Calculated properties

With PBEsol, we obtain for Ag₄AuSn (space group C2) a volume of 17.6 Å³ per atom.

With PBEsol, we obtain for ZrRhNiCu (space group Pmmm) a volume of 13.8 Å³ per atom.

Calculations on Sc₃Ir₂Ag (space group P4/mmm) with HSE06 yield a calculated band gap of 0.00 eV.

Calculations on YNb₂Al₄ (space group I4/mmm) with PBEsol yield a density of states within about 0.2 eV of the Fermi level of 0.557 states/eV per atom, a shear modulus (Hill average) of 79.45 GPa, a Young's modulus (Hill average) of 194.9 GPa, an elastic constant C11 of 210.3 GPa, an elastic constant C12 of 91.37 GPa and an elastic constant C13 of 68.06 GPa.

Calculations on TiVC2 (space group R-3m) with r2SCAN yield a lattice constant a of 2.988 Å, a lattice constant c of 14.69 Å, a density of 5.387 g/cm³ and a mean distance to the nearest neighbour of 2.103 Å.

Calculations on Ni2Co3Pd (space group P-6m2) (-0.5% biaxial strain in the (11-20) plane) with HISS yield a calculated band gap of 0.00 eV.

With r²SCAN+SOC, we obtain for SrAgCuGe₂ (space group I4̄m2) a density of states within about 0.2 eV of the Fermi level of 0.306 states/eV per atom.

Calculations on Li₄RaSb₂ (space group R3̄m) (biaxial ε_∥ = -0.5%, (0001) plane) with HSEsol yield a lowest optical phonon at the zone centre (negative if imaginary) of 61.62 cm⁻¹.